{"formula": "gaseous CoHCl(CO)2(NO)", "xc": "ωB97M-V//ωB97X-D3(BJ)", "remark": "spin-contaminated", "triplet energy relative to the singlet state [kJ mol⁻¹]": 27.5}
{"formula": "the gas-phase ligand exchange GeCl4 + SiH3N(CH3)2 → GeCl3N(CH3)2 + SiH3Cl", "xc": "ωB97X-D3(BJ)", "bond length r(Ge–Cl) (reactant 1, reacting bond) [angstrom]": 2.11, "Mayer bond order of the first reactant's reacting germanium–chlorine bond": 1.12, "q_Hirshfeld(Ge) in the first reactant [e]": 0.42, "length of the reacting Si–N bond in the second reactant [angstrom]": 1.72, "Mayer bond order of the second reactant's reacting silicon–nitrogen bond": 1.11, "Hirshfeld partial charge on the Si atom of the second reactant [e]": 0.34}
{"formula": "surface dissociation step CH3N(CH2)CH3* + * → CH3N(CH2)CH2* + H* on Al/Ir-terminated IrAl(110)", "xc": "harmonic transition-state theory on r2SCAN+rVV10//rev-vdW-DF2", "remark": "the same calculation in rev-vdW-DF2 missed its lab check on barriers", "log10 of the rate constant of the forward reaction in s⁻¹ at 200 °C": 9.2, "log10 of the rate constant of the forward reaction in s⁻¹ at 300 °C": 9.8, "log10 of the rate constant of the forward reaction in s⁻¹ at 400 °C": 10.2, "log10 of the reverse rate constant in s⁻¹ at 300 °C, per site at unit coverages": 3.4}
{"formula": "an O vacancy in amorphous In-Zn oxide (In:Zn = 1:3)", "case": "Fermi level at the conduction band minimum, against ½O2", "xc": "HSE06 (relaxed in HSE06)", "remark": "a learned potential made the glass; not checked against measurements", "standard deviation across samples of the minimum formation energy plus long-range diffusion barrier, charge +2 [eV]": 0.31}
{"formula": "bare Cu(111)", "case": "RuO4 adsorbed on a full inhibitor layer of (dimethylamino)dimethyl(octyl)silane (bound by SiMe2(nOct)(NMe2) → SiC12H28N* + ½ H2; 1.3 per nm²), 1.48 nm² cell", "xc": "r2SCAN+rVV10", "remark": "not checked against measurements", "molecular adsorption energy (negative if bound) [eV]": -4.01}
{"formula": "CCHCHCO adsorbed on W(110)", "xc": "optB88-vdW//rev-vdW-DF2", "remark": "the same calculation in rev-vdW-DF2 missed its lab check", "formation energy referenced to gas-phase CH4, H2O and H2 [eV]": 2.38}
{"formula": "a-WO3 with 4.1 OH/nm² (W native oxide model)", "case": "reaction HfCp2Cl2 → Hf(C5H5)2Cl* + Cl* (HfCp2Cl2 = dichlorobis(cyclopentadienyl)hafnium), 1.46 nm² cell, gas at 10 Pa", "xc": "transition-state theory on r2SCAN+rVV10", "remark": "this method missed its lab check on sticking probabilities; a lower path may exist; one patch of a glass that a learned potential made; with estimated vibrations", "log10 of the prefactor of the reaction from the adsorbed state in s⁻¹ at 250 °C": 11.7, "log10 of the surface reaction rate constant relative to the adsorbed state, k in s⁻¹, T = 250 °C": 9.0}
{"formula": "rhodium deposition on Rh(111) by thermal ALD cycles of a [RhCp(CO)2] dose, exposure to HI and a final H2 step", "case": "doses: 10 Pa for 2 s then 100 Pa for 10 s then 100 Pa for 10 s, with 5 s purges", "xc": "a mean-field microkinetic model on r2SCAN+rVV10//rev-vdW-DF2 (worse than guessing on published processes)", "remark": "this model missed its lab check; the model has no sink for the precursor's carbon, so any that stays limits growth; the slab's lower magnetic state isn't used; the window has gaps", "minimum ALD-window substrate temperature (50–400 °C scanned) [°C]": 150}
{"formula": "reaction Ni(CH2CHCH2)(Cp)* → Ni(CH2CHCH)(Cp)* + H* on Ni-terminated δ-Ni2Si(100) (axes b < a < c)", "xc": "r2SCAN+rVV10//rev-vdW-DF2", "remark": "the same calculation in rev-vdW-DF2 missed its lab check", "Ea from the adsorbed reactant [eV]": 0.44, "transition-state energy referenced to the vapor-phase reactant [eV]": -3.12}
{"formula": "amorphous Ga-Zn oxide (Ga:Zn = 5:1)", "case": "O atom (bonded to 3 Ga at 1.81 to 1.90 Å), defect-free, quenched sample 1", "xc": "r2SCAN", "remark": "such values missed their lab check; a learned potential made the glass", "¹⁷O C_Q [MHz]": 5.56, "EFG asymmetry parameter η": 0.65}
{"formula": "one P atom filling a single Nb vacancy 4.1 Å beneath the Si-terminated (10-12) facet of NbSi2", "case": "P relaxes off the site", "xc": "r2SCAN+rVV10 on rescaled rev-vdW-DF2 geometries", "remark": "the same calculation in rev-vdW-DF2 missed its lab check on pure metals; metastable, as a structure with a displaced host atom lies lower", "substitution energy of P for Nb (P referenced to gas-phase PH3 minus 3/2 H2, Nb to solid Nb) [eV]": 4.11}
{"formula": "the gas-phase ion-pair formation e⁻ + Hf(NMe2)(OH)2 → Hf(OH)2⁺ + NMe2⁻ + e⁻", "xc": "B2GP-PLYP-D3(BJ)//ωB97X-D3(BJ)", "remark": "not checked against measurements", "thermochemical onset at 0 K [eV]": 9.92}
{"formula": "gaseous SiHFI", "case": "name: fluoroiodosilyl radical", "xc": "ωB97M-V//ωB97X-D3(BJ)", "r_rms (ionized orbital, vertical ionization) [angstrom]": 1.9}
{"formula": "rutile cell of 16 TiO2 formula units with 2 Ti replaced with Al and 1 O atom removed", "case": "lowest arrangement found, (101) film clamped to the lattice of RuO2, space group P1", "xc": "LDA", "remark": "not checked against measurements; the rutile cell can't hold a distortion that may lower it; for one orientation of the dopants", "calculated VBM–CBM gap [eV]": 1.98}
{"formula": "gas-phase ion-pair formation e⁻ + HfH(vinyl)3 → Hf(vinyl)3⁺ + H⁻ + e⁻", "xc": "PBE0-D3(BJ)//ωB97X-D3(BJ)", "remark": "not checked against measurements", "thermochemical onset at 0 K [eV]": 8.29}
{"formula": "bare Mo(110)", "case": "O atom (in CO; bonded to C, and to Mo of the surface) of reacted CO2 (split into O (on Mo) and CO (on Mo)), coverage 0.89 per nm²", "xc": "RPBE ΔSCF on r2SCAN+rVV10 geometries", "remark": "other products may be lower", "Fermi-referenced O 1s XPS binding energy calibrated to a single measured peak [eV]": 531.03}